HSE06 predicts that ordered Ba2PdTe0.75S0.25 (space group C2/m, No. 12) has a calculated E_gap of 0.8 eV.
r²SCAN+rVV10 gives a sheet of CrSeBr (space group Pmmn) (1 layer) a calculated E_gap of 0.7 eV.